Compound & Space group & System & Method & Remark & Specific surface energy [J/m²] \\
\hline
tetragonal YMg4Ca5(101) slab & P4/mmm & 15.2 Å film & HSE12s & doubtful: it includes the strain energy of another functional's geometry & 0.66 \\
AgAl & P4/mmm & (110) surface, 10.1 Å film & HISS & doubtful: it includes the strain energy of another functional's geometry & 0.92 \\
BaWN3 & C2/m & (110) surface, 14.9 Å film & mBEEF & doubtful: it includes the strain energy of another functional's geometry & 0.53 \\
monoclinic ZrRb2Cl2I4(001) slab & C2/m & 19.2 Å film & MS0 & doubtful: it includes the strain energy of another functional's geometry & 0.05 \\
Ti2TaNbC3 & R3m & (11-20) surface, 6.2 Å film & DFT-PBEsol & - & 3.51 \\
CaMg5La2 & I4/mmm & (100) surface, 7.4 Å film & DFT-PBEsol & - & 0.77 \\
tetragonal RuCaP(101) slab & P4/nmm & 10.4 Å film & HSE12 & doubtful: it includes the strain energy of another functional's geometry & 1.08 \\
cubic AgPd2Sb(110) slab & Fm-3m & 9.1 Å film & AM05 & doubtful: it includes the strain energy of another functional's geometry & 0.99 \\